DFT results

When a Si vacancy near the SiO2/4H-SiC(1-100) interface (1.1 Å into 4H-SiC from interface 2, site bonded to 3 C + 1 O) is calculated with HSE06 hybrid DFT (remark: one site in one model; the defect moves or rebonds away from this site; this method missed its lab check), the E_opt(+1 → 0) above E_V of 4H-SiC is 2.37 eV, the ionic relaxation energy in charge state 0 after a vertical transition from charge state +1 is 0.57 eV, the E_opt(0 → +1) above E_V of 4H-SiC is 1.26 eV, the ionic relaxation energy in charge state +1 after a vertical transition from charge state 0 is 0.54 eV and the configuration coordinate displacement ΔQ for the +1/0 transition is 1.8 amu^½ Å.